DFT results

cubic Co1 Ga1 Mn2 (space group F4̄3m) was studied in PBEsol+DMFT, where its largest long-lived d-shell local moment in the paramagnetic state equals 3.246 μB and its instantaneous d-shell moment (maximum over sites) equals 3.477 μB. Within PBEsol+DMFT, a neutral Se antisite on the Mn site in trigonal Li1 Mn2 Se6 Zr1 (space group P3̄m1) (supercell size: 30 atoms) is found to have a largest long-lived d-shell local moment in the paramagnetic state of 3.834 μB and an instantaneous d-shell moment (maximum over sites) of 3.970 μB. Cu3FeS4 (space group I-42m) was studied in PBEsol+DMFT, where its largest long-lived d-shell local moment in the paramagnetic state equals 1.695 μB and its instantaneous d-shell moment (maximum over sites) equals 2.363 μB. A neutral Sr-site vacancy in triclinic Ba1 Cr1 F8 Sr2 (space group P1̄) (supercell size: 36 atoms) was studied in PBEsol+DMFT, where its largest long-lived d-shell local moment in the paramagnetic state equals 3.937 μB and its instantaneous d-shell moment (maximum over sites) equals 3.965 μB. A neutral Co vacancy in CoZnSb (space group F-43m) (24-atom cell) was studied in PBEsol+DMFT, where its largest long-lived d-shell local moment in the paramagnetic state equals 0.233 μB and its instantaneous d-shell moment (maximum over sites) equals 1.338 μB. Within PBEsol+DMFT, Cu substituting for Mn in tetragonal Al2 Au4 Mn1 (space group I4/mmm) (substituted fraction x = 1/4) is found to have a largest long-lived d-shell local moment in the paramagnetic state of 3.452 μB and an instantaneous d-shell moment (maximum over sites) of 3.604 μB. Cd substituting for Mn in Heusler MnCo₂Ge (doped with 25% cadmium) was studied in PBEsol+DMFT, where its largest long-lived d-shell local moment in the paramagnetic state equals 3.317 μB and its instantaneous d-shell moment (maximum over sites) equals 3.513 μB. C15 TiCr₂ was studied in PBEsol+DMFT, where its largest long-lived d-shell local moment in the paramagnetic state equals 0.142 μB and its instantaneous d-shell moment (maximum over sites) equals 1.992 μB. Within PBEsol+DMFT, a neutral Cr antisite on the Nb site in monoclinic Cr1 Mo1 N4 Nb2 (space group C2/m) (supercell size: 32 atoms) is found to have a largest long-lived d-shell local moment in the paramagnetic state of 2.673 μB and an instantaneous d-shell moment (maximum over sites) of 2.955 μB. cubic Cr1 Mo2 W1 (space group F4̄3m) was studied in PBEsol+DMFT, where its largest long-lived d-shell local moment in the paramagnetic state equals 0.191 μB and its instantaneous d-shell moment (maximum over sites) equals 1.950 μB. Pt substituting for Fe in L12 Ni₃Fe (substituted fraction x = 1/8) was studied in PBEsol+DMFT, where its largest long-lived d-shell local moment in the paramagnetic state equals 2.608 μB and its instantaneous d-shell moment (maximum over sites) equals 2.800 μB. Within PBEsol+DMFT, LaPdMnGe2 (space group I-4m2) is found to have a largest long-lived d-shell local moment in the paramagnetic state of 3.328 μB and an instantaneous d-shell moment (maximum over sites) of 3.520 μB. Within PBEsol+DMFT, hexagonal Mo1 N6 Nb2 Zr3 (space group P6̄m2) is found to have a largest long-lived d-shell local moment in the paramagnetic state of 0.139 μB and an instantaneous d-shell moment (maximum over sites) of 1.679 μB. Within PBEsol+DMFT, tetragonal Al1 Mo2 W1 (space group P4₂/mmc) is found to have a largest long-lived d-shell local moment in the paramagnetic state of 0.032 μB and an instantaneous d-shell moment (maximum over sites) of 1.749 μB. Sb substituting for Cr in L12 CrPt₃ (substituted fraction x = 1/8) was studied in PBEsol+DMFT, where its largest long-lived d-shell local moment in the paramagnetic state equals 3.698 μB and its instantaneous d-shell moment (maximum over sites) equals 3.902 μB. Within PBEsol+DMFT, the (001) surface of tetragonal Ge1 Ru1 Si1 (space group P4/nmm) (thickness t = 10.7 Å) is found to have a largest long-lived d-shell local moment in the paramagnetic state of 0.066 μB, an instantaneous d-shell moment (maximum over sites) of 1.418 μB and a quasiparticle mass enhancement of 1.041. The (100) surface of FeIr2Rh (space group I-4m2) (5.6 Å film) was studied in PBEsol+DMFT, where its largest long-lived d-shell local moment in the paramagnetic state equals 2.717 μB and its instantaneous d-shell moment (maximum over sites) equals 2.904 μB. Sb substituting for S (next to 1 Cr, 2 Ga and 1 Mg) in orthorhombic Cr1 Ga1 Mg1 S4 (space group Imma) (substituted fraction x = 1/16) was studied in PBEsol+DMFT, where its largest long-lived d-shell local moment in the paramagnetic state equals 3.268 μB and its instantaneous d-shell moment (maximum over sites) equals 3.472 μB. tetragonal Ag3 Ti2 (space group P4/nmm) was studied in PBEsol+DMFT, where its largest long-lived d-shell local moment in the paramagnetic state equals 0.632 μB, its instantaneous d-shell moment (maximum over sites) equals 1.785 μB and its quasiparticle mass enhancement equals 1.647. Within PBEsol+DMFT, the (112̄0) surface of rhombohedral Au1 Fe1 Pt2 (space group R3̄m) (thickness t = 6.9 Å) is found to have a largest long-lived d-shell local moment in the paramagnetic state of 2.965 μB and an instantaneous d-shell moment (maximum over sites) of 3.081 μB. Si substituting for Mg in wolframite-type MgMoO₄ (space group P2/c) (doped with 25% silicon) was studied in PBEsol+DMFT, where its largest long-lived d-shell local moment in the paramagnetic state equals 0.863 μB and its instantaneous d-shell moment (maximum over sites) equals 1.652 μB. A (010) film of AgCo2NiF8 (about 10 Å thick (on the ordered crystal's own axes)) was studied in PBEsol+DMFT (remark: not the ground state), where its largest long-lived d-shell local moment in the paramagnetic state equals 2.906 μB and its instantaneous d-shell moment (maximum over sites) equals 2.922 μB. Within PBEsol+DMFT, the (100) surface of tetragonal Ba1 Ge1 P1 Rh2 (space group I4mm) (thickness t = 4.0 Å) is found to have a largest long-lived d-shell local moment in the paramagnetic state of 0.056 μB, an instantaneous d-shell moment (maximum over sites) of 1.157 μB and a quasiparticle mass enhancement of 1.059. tetragonal Au3 V1 (space group I4/mmm) was studied in PBEsol+DMFT, where its largest long-lived d-shell local moment in the paramagnetic state equals 3.034 μB and its instantaneous d-shell moment (maximum over sites) equals 3.271 μB. Within PBEsol+DMFT, Al substituting for Co in hexagonal Co1 P2 W1 (space group P6₃/mmc) (substituted fraction x = 1/8) is found to have a largest long-lived d-shell local moment in the paramagnetic state of 0.135 μB and an instantaneous d-shell moment (maximum over sites) of 1.318 μB. Within PBEsol+DMFT, the (100) surface of YNbSi (space group I4/mmm) (7.9 Å film) is found to have a largest long-lived d-shell local moment in the paramagnetic state of 0.275 μB, an instantaneous d-shell moment (maximum over sites) of 1.806 μB and a quasiparticle mass enhancement of 1.062. The (111) surface of cubic Al2 C1 Ti6 (space group Fm3̄m) (thickness t = 4.7 Å) was studied in PBEsol+DMFT, where its largest long-lived d-shell local moment in the paramagnetic state equals 0.358 μB, its instantaneous d-shell moment (maximum over sites) equals 1.656 μB and its quasiparticle mass enhancement equals 1.280. A sheet of NbFeS5 (space group P21/m) (1 layer) was studied in PBEsol+DMFT, where its largest long-lived d-shell local moment in the paramagnetic state equals 1.177 μB, its instantaneous d-shell moment (maximum over sites) equals 1.961 μB and its quasiparticle mass enhancement equals 2.259. The (001) surface of FeTi2O5 (space group Cmcm) (5.0 Å film) was studied in PBEsol+DMFT, where its largest long-lived d-shell local moment in the paramagnetic state equals 3.840 μB and its instantaneous d-shell moment (maximum over sites) equals 3.868 μB. Al substituting for Ni (site 2 of 3) in Fe3Pt2Ni5 (space group P4/mmm) (20% Al) was studied in PBEsol+DMFT, where its largest long-lived d-shell local moment in the paramagnetic state equals 2.441 μB and its instantaneous d-shell moment (maximum over sites) equals 2.707 μB. trigonal Mn1 Te4 Ti1 (space group P3̄m1) was studied in PBEsol+DMFT, where its largest long-lived d-shell local moment in the paramagnetic state equals 3.100 μB and its instantaneous d-shell moment (maximum over sites) equals 3.333 μB. Within PBEsol+DMFT, the (001) surface of ZrTiSn (space group I4/mmm) (7.8 Å film) is found to have a largest long-lived d-shell local moment in the paramagnetic state of 0.510 μB, an instantaneous d-shell moment (maximum over sites) of 1.698 μB and a quasiparticle mass enhancement of 1.287.